Pt$_{3}$S$_{2}$Se$_{4}$ (C2/m, No. 12)
functional: optB88-vdW
remark: doubtful: it relaxed to a cell whose proportions differ from the given one's by over 8%
mean atomic volume: 21 Å^3/atom

GaAl$_{5}$N$_{3}$As$_{3}$ (P3m1, No. 156)
functional: HSE06 hybrid DFT
calculated energy band gap: 0.0 eV

AlBNP (P-6m2)
functional: PBE+D3
E$_{form}$: -0.5 eV/atom

AuBiH$_{4}$ (Cmmm, No. 65)
functional: PBE+D3(BJ)
mean atomic volume: 13 Å^3/atom

Hf3Ni2Si3 (Cmcm), +2% biaxial strain in the (001) plane
functional: DFT (PBE)
calculated energy band gap: 0.0 eV

gamma-cobalt orthosilicate, +0.8% biaxial strain in the (110) plane
functional: DFT (PBEsol)
net spin moment: 0.9 Bohr magnetons per atom

Fe5Co2PtNi2 (P4/mmm)
functional: EAM (force field)
remark: doubtful: it relaxed to a cell whose proportions differ from the given one's by over 8%; without LO-TO splitting
highest-frequency Γ mode without LO–TO splitting: 282 1/cm

RbPb$_{2}$Cl$_{5}$ (I4/mcm, No. 140), at 3 GPa
functional: PET-OMAD-S (machine-learned potential)
mean atomic volume: 25 Å^3/atom

Co$_{3}$NiSi$_{4}$ (R3, No. 146), -0.75% biaxial strain in the (0001) plane
functional: GFN1-xTB (tight binding)
mean atomic volume: 12 Å^3/atom

Ta$_{3}$Al (Pm$\bar{3}$n, No. 223), on the lattice of W3Al
functional: PET-OMat-S (machine-learned potential)
softest optical mode frequency at q = 0 (negative if unstable): 95.80 1/cm

ordered Ba$_{0.5}$Ca$_{0.5}$SnO$_{3}$ (P4/mmm, No. 123)
functional: WC
remark: doubtful
hole conductivity effective mass (directional harmonic mean): 1.008 m_e

anti-Ruddlesden-Popper Sr$_{4}$P$_{2}$O (I4/mmm, No. 139), +1.5% biaxial strain in the (001) plane
functional: PBE+D3
CBM effective mass: 0.26 m_e